Calculated properties

InGaZnO<sub>4</sub> (amorphous, low density, 4.75 g/cm³), O atom (neighbours Zn at 2.00 Å (which has 4 O), Zn at 2.05 Å (4 O), In at 2.11 Å (6 O), In at 2.15 Å (5 O)), defect-free, quenched sample 6 | LAK ΔSCF on r2SCAN geometries (remark: not checked against measurements; a learned potential made the glass) | O 1s BE shift vs. mean O BE of the defect-free film: -0.30 eV